## amorphous HfO2 with 6.7 OH per nm², reaction O-H* + HfI4 → O-HfI3* + HI at a full inhibitor layer of aniline (bound by aniline + OH* → C6H6N* + H2O; 4.2 per nm²), less one molecule per cell,, 1.19 nm² cell
HSE06-D3(BJ)//r2SCAN+rVV10 results
remark: not checked against measurements; one patch of a glass that a learned potential made
TS energy relative to separated reactants: -0.33 eV
energy barrier with respect to the adsorbed state: 0.77 eV
increase in TS energy caused by the inhibitor, relative to the uninhibited surface, each at its best site: 2.28 eV
final-state energy with products adsorbed, relative to reactants at infinite separation: -1.04 eV
energy of the separated products relative to the separated reactants: -1.54 eV